Simulation summary

Crystal  System  Theory  Remark  log10 θ_eq of the intact molecule at 250 °C, neglecting reactions
dimerized Ge(100)-(2×1) surface saturated with one H atom per dimer atom  GeCl4 adsorbed, in-plane cell area 1.28 nm², pressure of the gas 10 Pa  transition-state theory on ωB97M-V//r2SCAN+rVV10  not checked against measurements  -8.0
bare Cu(111)  H2O adsorbed on a full inhibitor layer of iodoethane (bound by EtI → C2H5* + I*; 2.7 per nm²), 1.48 nm² cell, gas at 10 Pa  transition-state theory on rev-vdW-DF2//r2SCAN+rVV10  r2SCAN+rVV10 missed its lab check on layers' densities and losses  -12.0
amorphous SiO2 surface bearing 4.1 OH groups per nm²  tricarbonyl(cycloheptatriene)molybdenum adsorbed on a full inhibitor layer of trimethoxy(propyl)silane (bound by Si(nPr)(OMe)3 + H* → SiC5H13O2* + CH4O; 2.8 per nm²), in-plane cell area 1.45 nm², pressure of the gas 10 Pa  transition-state theory on HSE06-D3(BJ)//r2SCAN+rVV10  not checked against measurements; one patch of a glass that a learned potential made; the slab has a lower form; with estimated vibrations  -8.8
clean Co(0001)  bis(ethylcyclopentadienyl)ruthenium adsorbed on a full inhibitor layer of acetylacetone (enol) (bound by Hacac → C5H7O2* + ½ H2; 2.7 per nm²), less one molecule per cell,, in-plane cell area 1.47 nm², pressure of the gas 10 Pa  transition-state theory on optB88-vdW//r2SCAN+rVV10  not checked against measurements; with estimated vibrations  -4.1